First-principles data

Compound & Symmetry & Method & Result \\
\hline
SrLa$_{2}$SnN$_{4}$ & Cmcm & DFT-HSE06 & electronic part of the relative permittivity (ε$_{el}$) 6.55; optical index n 2.56; Δn 0.103; normal-incidence reflectance below the band gap 0.192; electronic part of the polarisability (α$_{el}$) 22.6 Å³ per formula unit \\
Ca$_{3}$Mn$_{2}$Si$_{3}$O$_{12}$ & I4$_{1}$/a & r2SCAN+U and PBEsol+U & electronic part of the relative permittivity (ε$_{el}$) 4.18; ionic part of the relative permittivity 6.16; optical index n 2.04; Δn 0.022; normal-incidence reflectance below the band gap 0.118; electronic part of the polarisability (α$_{el}$) 27.0 Å³ per formula unit \\